Simulation summary

- carborundum (F$\bar{4}$3m), intrinsic stacking fault (ISF) on (111), in-plane biaxial strain of −2% (negative = compressive), periodic array with 51 Å spacing: TASK on r²SCAN geometries (remark: not checked against measurements; a shift away from the gap comes only from the repetition; not converged with the faults' spacing) computed band-gap shrinkage 0.025 eV, VBM shift relative to the perfect crystal 0.059 eV, ΔE$_c$ relative to the perfect crystal (positive = higher in energy) 0.034 eV
- indium monophosphide (F$\bar{4}$3m), (110) APB, after in-plane rigid-body translation from the ideal structure, repeat period 29 Å: r2SCAN meta-GGA (remark: not checked against measurements) computed band-gap shrinkage 0.399 eV, VBM shift relative to the perfect crystal 0.389 eV, ΔE$_c$ relative to the perfect crystal (positive = higher in energy) -0.010 eV